Calculated properties

r²SCAN+rVV10 gives interstitial Li in 2H-WSe2 (P63/mmc) a Q_Bader(Li), q = +1 of 0.89 e.